Simulation summary

Compound; Space group; System; Functional; Remark; Binding energy (positive for attraction) [eV]
copper; Fm-3m, cubic; C-O interstitial pair, 108-atom host supercell, solutes separated by 4.34 Å, no host atom adjacent to both, 6 copper atoms around C and 6 around O; r²SCAN; "not checked against measurements; may not be converged with the k-mesh"; 0.008